Y₄IrCu₃ (Pmm2) was studied in r2SCAN meta-GGA, where its interband ε2 at 0.5 eV equals 71, its interband ε2 at 0.75 eV equals 52, its interband ε2 at 1 eV equals 37, its interband ε2 at 1.25 eV equals 29, its interband ε2 at 1.5 eV equals 23 and its interband ε2 at 2 eV equals 14. Within r²SCAN+rVV10, RbBiHgI₆ (P312) is found to have a 4p orbital population per Rb atom (occupied states) of 6.0, a Rb 4p-band center vs. VBM (occupied states) of -9.84 eV, a 6s orbital population per Bi atom (occupied states) of 2.0, a Bi 6s-band center vs. VBM (occupied states) of -9.97 eV, a 6p orbital population per Bi atom (occupied states) of 2.3 and a 5d orbital population per Hg atom (occupied states) of 10. Within r2SCAN meta-GGA, HfGa (I4₁/amd) is found to have a K0 of 134 GPa. Within HSE06 hybrid DFT, BaCaIn₂Cl₆ (R3) is found to have a computed lowest direct bandgap of 4.16 eV and a computed band-gap energy (incl. SOC) of 3.98 eV. K₂Cr₂TiS₆ (C2/m) was studied in HSE06 hybrid DFT, where its computed lowest direct bandgap equals 1.87 eV. K₃Sr₃GaSb₄ (P6₃mc) was studied in r²SCAN+rVV10, where its average Bader charge of K equals 0.72 e, its average Bader charge of Sr equals 1.40 e, its average Bader charge of Ga equals 0.23 e and its average Bader charge of Sb equals -1.65 e. C₇H₁₂AlBCl₆N₂ (P2₁) was studied in r²SCAN+rVV10, where its ΔHf equals -0.55 eV/atom. La₃PdPt₂In₃ (P6̄2m) was studied in r2SCAN meta-GGA, where its unsigned quadrupole coupling constant (QCC) of Pd equals 55.8 MHz, its Pd NQR frequency ν_NQR (highest line) equals 16.7 MHz, its electric field gradient Vzz at In equals 2.38 ×10²¹ V/m², its ηQ(In) equals 0.01, its unsigned quadrupole coupling constant (QCC) of In equals 44.4 MHz and its In NQR frequency ν_NQR (highest line) equals 7.39 MHz.